Simulation summary

A pair made of magnesium substituting for hafnium and sulfur substituting for oxygen in monoclinic HfO₂ (P2₁/c) (charge 0, on the O site with 3 Hf at 2.04 to 2.14 Å) was studied in DFT (r2SCAN) (remark: such values missed their lab check), where its initial-state O 1s binding-energy shift from the perfect crystal (one atom 3.2 Å from the defect's centre, the highest in value of 3 sorts there) equals 0.12 eV, its initial-state O 1s binding-energy shift from the perfect crystal (one atom 3.3 Å from the defect's centre) equals 0.26 eV, its initial-state O 1s binding-energy shift from the perfect crystal (one atom 3.4 Å from the defect's centre) equals 0.00 eV, its initial-state O 1s binding-energy shift from the perfect crystal (one atom 3.6 Å from the defect's centre) equals -0.40 eV, its initial-state O 1s binding-energy shift from the perfect crystal (one atom 3.8 Å from the defect's centre) equals -0.08 eV and its initial-state O 1s binding-energy shift from the perfect crystal (one atom 4.7 Å from the defect's centre) equals 0.32 eV. Within DFT (r2SCAN), Hf on In's site next to Mg on In's site in bixbyite In2O3 (Ia-3) (charge 0, on the In site with 6 O at 2.13 to 2.23 Å and the In site with 6 O at 2.18 Å) (remark: such values missed their lab check) is found to have an initial-state O 1s binding-energy shift from the perfect crystal (one atom 1.4 Å from the defect's centre, the lower in value of 2 sorts there) of -0.30 eV, an initial-state O 1s binding-energy shift from the perfect crystal (one atom 1.4 Å from the defect's centre, the higher in value of 2 sorts there) of -0.17 eV, an initial-state O 1s binding-energy shift from the perfect crystal (one atom 2.6 Å from the defect's centre) of -0.41 eV, an initial-state O 1s binding-energy shift from the perfect crystal (one atom 2.8 Å from the defect's centre, the lower in value of 2 sorts there) of -0.43 eV, an initial-state O 1s binding-energy shift from the perfect crystal (mean over 2 atoms 2.8 Å from the defect's centre, the higher in value of 2 sorts there) of 0.08 eV and an initial-state O 1s binding-energy shift from the perfect crystal (one atom 3.1 Å from the defect's centre) of 0.12 eV. Within DFT (r2SCAN), a pair made of indium substituting for gallium and lithium at an interstitial site in β-Ga₂O₃ (charge +1, on the Ga site with 6 O at 1.94 to 2.07 Å) (remark: such values missed their lab check) is found to have an initial-state O 1s binding-energy shift from the perfect crystal (one atom 0.6 Å from the defect's centre) of 0.50 eV, an initial-state O 1s binding-energy shift from the perfect crystal (one atom 2.4 Å from the defect's centre, the lower in value of 2 sorts there) of 0.37 eV, an initial-state O 1s binding-energy shift from the perfect crystal (one atom 2.4 Å from the defect's centre, the higher in value of 2 sorts there) of 0.54 eV, an initial-state O 1s binding-energy shift from the perfect crystal (one atom 2.6 Å from the defect's centre) of 0.32 eV, an initial-state O 1s binding-energy shift from the perfect crystal (one atom 3.0 Å from the defect's centre) of 0.55 eV and an initial-state O 1s binding-energy shift from the perfect crystal (one atom 3.1 Å from the defect's centre) of 0.56 eV. Cr on Ti's site in tetragonal SrTiO3 (I4/mcm) (charge +2) was studied in DFT (r2SCAN) (remark: such values missed their lab check; metastable, as the same atoms form a lower defect), where its initial-state O 1s binding-energy shift from the perfect crystal (mean over 2 atoms 1.7 Å from the defect's centre) equals 1.65 eV, its initial-state O 1s binding-energy shift from the perfect crystal (mean over 2 atoms 1.8 Å from the defect's centre) equals 1.11 eV, its initial-state O 1s binding-energy shift from the perfect crystal (one atom 2.1 Å from the defect's centre, the lower in value of 2 sorts there) equals 0.09 eV, its initial-state O 1s binding-energy shift from the perfect crystal (one atom 2.1 Å from the defect's centre, the higher in value of 2 sorts there) equals 0.15 eV, its initial-state O 1s binding-energy shift from the perfect crystal (one atom 4.2 Å from the defect's centre) equals 0.17 eV and its initial-state O 1s binding-energy shift from the perfect crystal (one atom 4.3 Å from the defect's centre) equals 0.16 eV. A pair made of carbon substituting for oxygen and yttrium substituting for zirconium in baddeleyite (ZrO₂) (charge +3, on the O site with 3 Zr at 2.05 to 2.16 Å) was studied in DFT (r2SCAN) (remark: such values missed their lab check), where its initial-state O 1s binding-energy shift from the perfect crystal (one atom 1.5 Å from the defect's centre) equals 3.08 eV, its initial-state O 1s binding-energy shift from the perfect crystal (one atom 2.0 Å from the defect's centre) equals 0.43 eV, its initial-state O 1s binding-energy shift from the perfect crystal (one atom 2.4 Å from the defect's centre) equals 0.46 eV, its initial-state O 1s binding-energy shift from the perfect crystal (one atom 2.9 Å from the defect's centre) equals 2.92 eV, its initial-state O 1s binding-energy shift from the perfect crystal (one atom 3.0 Å from the defect's centre) equals 0.42 eV and its initial-state O 1s binding-energy shift from the perfect crystal (one atom 3.1 Å from the defect's centre) equals 0.39 eV. Within DFT (r2SCAN), a pair made of carbon substituting for oxygen and yttrium substituting for zirconium in ZrHfO₄ (Pc) (polar orthorhombic phase, Hf and Zr in alternate (001) planes, charge +1, on the O site with 2 Zr at 2.04 to 2.16 Å and 1 Hf at 2.13 Å) (remark: such values missed their lab check) is found to have an initial-state O 1s binding-energy shift from the perfect crystal (one atom 2.3 Å from the defect's centre) of 1.70 eV, an initial-state O 1s binding-energy shift from the perfect crystal (one atom 2.4 Å from the defect's centre) of -0.02 eV, an initial-state O 1s binding-energy shift from the perfect crystal (one atom 2.5 Å from the defect's centre) of -0.25 eV, an initial-state O 1s binding-energy shift from the perfect crystal (one atom 2.6 Å from the defect's centre) of 1.68 eV, an initial-state O 1s binding-energy shift from the perfect crystal (one atom 2.7 Å from the defect's centre) of 0.25 eV and an initial-state O 1s binding-energy shift from the perfect crystal (one atom 2.9 Å from the defect's centre) of -0.17 eV.